Computed values

* LiTl3Cl6(0001) [R-3]: r²SCAN+rVV10 electron affinity χ from a semilocal functional 5.17 eV, semilocal ionisation potential IP = E_vac − EV 7.19 eV